MnAl2Si (P63/mmc, no. 194)
functional: PBEsol+DMFT
largest lasting moment of a d shell in the paramagnet: 0.237 μB
largest instantaneous moment of a d shell: 1.826 μB
mass enhancement of the quasiparticles: 1.271

CoNiCu6 (Cmmm)
functional: PBEsol+DMFT
largest lasting moment of a d shell in the paramagnet: 1.066 μB
largest instantaneous moment of a d shell: 1.694 μB
mass enhancement of the quasiparticles: 2.424

MgCuZn4O6 (P3, no. 143)
functional: PBEsol+DMFT
largest lasting moment of a d shell in the paramagnet: 0.946 μB
largest instantaneous moment of a d shell: 0.976 μB

MnCoZn2 (I4/mmm), at 3 GPa
functional: PBEsol+DMFT
largest lasting moment of a d shell in the paramagnet: 3.211 μB
largest instantaneous moment of a d shell: 3.394 μB

Mn2IrRh2PtAl2 (P-4m2, no. 115), ordering with P-4m2 symmetry, 33% of pairs unlike
functional: PBEsol+DMFT
largest lasting moment of a d shell in the paramagnet: 3.899 μB
largest instantaneous moment of a d shell: 4.011 μB

2H-strontium nickelate, uniaxially strained by -3% along [1-100]
functional: PBEsol+DMFT
largest lasting moment of a d shell in the paramagnet: 0.016 μB
largest instantaneous moment of a d shell: 1.175 μB

Ni2Cu3 (Immm, no. 71)
functional: PBEsol+DMFT
largest lasting moment of a d shell in the paramagnet: 0.239 μB
largest instantaneous moment of a d shell: 1.001 μB
mass enhancement of the quasiparticles: 1.875

MnAl3 (P42/mnm, no. 136)
functional: PBEsol+DMFT
largest lasting moment of a d shell in the paramagnet: 0.793 μB
largest instantaneous moment of a d shell: 1.998 μB
mass enhancement of the quasiparticles: 1.836

Ta2W2Co (I4/mmm, no. 139)
functional: PBEsol+DMFT
remark: not the ground state
largest lasting moment of a d shell in the paramagnet: 0.755 μB
largest instantaneous moment of a d shell: 1.589 μB
mass enhancement of the quasiparticles: 1.657

MnCu14Sn (P4/mmm, no. 123)
functional: PBEsol+DMFT
largest lasting moment of a d shell in the paramagnet: 3.583 μB
largest instantaneous moment of a d shell: 3.696 μB

Fe2S3 (iron sesquisulfide) (C2/m, no. 12)
functional: PBEsol+DMFT
largest lasting moment of a d shell in the paramagnet: 2.521 μB
largest instantaneous moment of a d shell: 2.785 μB

MnSn2 (I4/mcm), +1.6% uniaxial strain along [001]
functional: PBEsol+DMFT
largest lasting moment of a d shell in the paramagnet: 2.231 μB
largest instantaneous moment of a d shell: 2.788 μB